Computed values

Calculations on a (001)-oriented film of SrMgZn (ca. 8 Å thick, in the ordered crystal's own setting, outermost Sr sites occupied by Ba) with optPBE-vdW yield a mean density of states in a window of roughly ±0.2 eV centred on E_F of 0.917 states/eV per atom.
With r2SCAN+D3(BJ)-ATM+SOC, we obtain for Hf2NbCN2(1 1 0) (space group I4mm) (6.7 Å thick film) a mean density of states in a window of roughly ±0.2 eV centred on E_F of 0.276 states/eV per atom.
With r2SCAN+D3(BJ)-ATM, we obtain for ZnInGeAs3 (space group Cm) a mean density of states in a window of roughly ±0.2 eV centred on E_F of 0.012 states/eV per atom.
Calculations on YPd2Si(11-20) (space group P63/mmc) (10.6 Å thick film) with DFT (PBEsol) yield a mean density of states in a window of roughly ±0.2 eV centred on E_F of 0.577 states/eV per atom.
Calculations on Zr2Sn (space group P4/nmm) with r2SCAN+rVV10 yield a mean density of states in a window of roughly ±0.2 eV centred on E_F of 0.721 states/eV per atom.
With DFT-LDA, we obtain for Sc2PTe2 (space group R-3m) a mean density of states in a window of roughly ±0.2 eV centred on E_F of 0.507 states/eV per atom.
With rev-vdW-DF2, we obtain for the (001) surface of Rh2B (space group Pnnm) (6.3 Å film) a mean density of states in a window of roughly ±0.2 eV centred on E_F of 1.048 states/eV per atom.
Calculations on LaMn6Sn4Ge2(10-11) (space group P6/mmm) (8.1 Å thick film) with DFT (r2SCAN) yield a mean density of states in a window of roughly ±0.2 eV centred on E_F of 0.517 states/eV per atom, a spin polarization near the Fermi level of -29.04 % and a largest atomic spin magnetic moment of 4.220 Bohr magnetons.
With vdW-DF-C09, we obtain for Ca2AgGaN(0 0 1) (space group P21/m) (14.7 Å thick film) a mean density of states in a window of roughly ±0.2 eV centred on E_F of 0.343 states/eV per atom.
With DFT (r2SCAN), we obtain for the (110) surface of Pd2Al (space group I4/mmm) (14.5 Å film) a mean density of states in a window of roughly ±0.2 eV centred on E_F of 0.338 states/eV per atom.
With DFT (r2SCAN), we obtain for ZrMo3C2N2(0 1 0) (space group C2/m) (7.4 Å thick film) a mean density of states in a window of roughly ±0.2 eV centred on E_F of 0.437 states/eV per atom.
With hybrid DFT (HSE06), we obtain for Nb3Ag2(1 1 0) (space group I4/mmm) (7.1 Å thick film) a mean density of states in a window of roughly ±0.2 eV centred on E_F of 0.554 states/eV per atom.
With r2SCAN+SOC, we obtain for Pt4Cu5 (space group I4/mmm) a mean density of states in a window of roughly ±0.2 eV centred on E_F of 0.671 states/eV per atom.
With hybrid DFT (HSE06), we obtain for the (100) surface of Ta6WMo (space group I4/mmm) (4.6 Å film) (remark: doubtful) a mean density of states in a window of roughly ±0.2 eV centred on E_F of 1.178 states/eV per atom.
Calculations on WCoPt2(1 0 0) (space group I4/mmm) (5.7 Å thick film) with DFT (PBEsol) (remark: doubtful) yield a mean density of states in a window of roughly ±0.2 eV centred on E_F of 1.305 states/eV per atom and a spin polarization near the Fermi level of -32.83 %.
Calculations on Sc6Cu5Zn(0 1 0) (space group Cmmm) (20.5 Å thick film) with r2SCAN+D3(BJ) yield a mean density of states in a window of roughly ±0.2 eV centred on E_F of 0.684 states/eV per atom.
With DFT-LDA, we obtain for Mo2Zn(10-10) (space group P-3m1) (11.5 Å thick film) a mean density of states in a window of roughly ±0.2 eV centred on E_F of 0.771 states/eV per atom.
With hybrid DFT (HSE06), we obtain for RaMnSbF(1 0 0) (space group P4/nmm) (6.7 Å thick film) (remark: not the ground state) a mean density of states in a window of roughly ±0.2 eV centred on E_F of 0.246 states/eV per atom, a spin polarization near the Fermi level of 99.42 % and a largest atomic spin magnetic moment of 4.218 Bohr magnetons.
Calculations on the (101) surface of Mg2Y3Sc (space group P4/mmm) (10.4 Å film) with hybrid DFT (HSE06) yield a mean density of states in a window of roughly ±0.2 eV centred on E_F of 1.085 states/eV per atom.
With DFT (PBEsol), we obtain for Ti5Mo3(1 1 0) (space group P4/mmm) (4.5 Å thick film) a mean density of states in a window of roughly ±0.2 eV centred on E_F of 1.240 states/eV per atom.
Calculations on Zr2Pt3Si4(1 1 0) (space group Cmce) (10.1 Å thick film) with DFT-LDA yield a mean density of states in a window of roughly ±0.2 eV centred on E_F of 0.341 states/eV per atom.
Calculations on Y5NiAu4 (space group P4/mmm) with DFT-LDA yield a mean density of states in a window of roughly ±0.2 eV centred on E_F of 0.656 states/eV per atom.
With DFT (PBEsol), we obtain for CoNiSn4(11-20) (space group R-3m) (6.5 Å thick film) (remark: doubtful) a mean density of states in a window of roughly ±0.2 eV centred on E_F of 0.721 states/eV per atom.
With hybrid DFT (HSE06), we obtain for a freestanding sheet of CoTeI (space group Pmmn) (layer count 1) a mean density of states in a window of roughly ±0.2 eV centred on E_F of 0.232 states/eV per atom.
Calculations on body-centered cubic vanadium(10-11) (10.2 Å thick film) with DFT-LDA yield a mean density of states in a window of roughly ±0.2 eV centred on E_F of 1.665 states/eV per atom.
Calculations on Hf2Ti2C3N(11-20) (space group R-3m) (6.3 Å thick film) with DFT (r2SCAN) yield a mean density of states in a window of roughly ±0.2 eV centred on E_F of 0.402 states/eV per atom.
Calculations on Ba2ZnAl(11-20) (space group R3m) (6.7 Å thick film) with DFT (r2SCAN) yield a mean density of states in a window of roughly ±0.2 eV centred on E_F of 1.035 states/eV per atom.
Calculations on the (101) surface of Sc5Co4Cu (space group P4/mmm) (12.0 Å film) with r2SCAN+rVV10 yield a mean density of states in a window of roughly ±0.2 eV centred on E_F of 0.626 states/eV per atom.
With DFT (r2SCAN), we obtain for PuIr2Si2(1 0 0) (space group P4/nmm) (6.1 Å thick film) (remark: not the ground state) a mean density of states in a window of roughly ±0.2 eV centred on E_F of 0.741 states/eV per atom, a spin polarization near the Fermi level of 46.45 % and a largest atomic spin magnetic moment of 5.096 Bohr magnetons.
Calculations on Sr3YZn4 (space group P4/mmm) with DFT (PBEsol) yield a mean density of states in a window of roughly ±0.2 eV centred on E_F of 0.695 states/eV per atom, a VRH shear modulus G of 23.90 GPa, a VRH Young's modulus of 58.59 GPa, a single-crystal elastic constant C11 of 60.67 GPa, a single-crystal elastic constant C12 of 21.40 GPa and a single-crystal elastic constant C13 of 23.71 GPa.
Calculations on the (100) surface of La4CoBi2 (space group I4/mmm) (12.4 Å film) with DFT (PBEsol) yield a mean density of states in a window of roughly ±0.2 eV centred on E_F of 0.866 states/eV per atom.
With DFT-LDA, we obtain for CoNi2Cu (space group I4/mmm) a mean density of states in a window of roughly ±0.2 eV centred on E_F of 1.098 states/eV per atom, a mean magnitude of the group velocity on the Fermi surface of 2.593 10⁵ m/s, a spin polarization near the Fermi level of -67.74 % and a largest atomic spin magnetic moment of 1.490 Bohr magnetons.